HSE06 predicts that cubic Ca$_2$BiTaO$_6$ (Fm$\bar{3}$m) has a volume of 15.0 Å³/atom.
r²SCAN predicts that CsICl6 (R-3) (-3% biaxial strain in the (0001) plane) has a volume of 29.8 Å³/atom.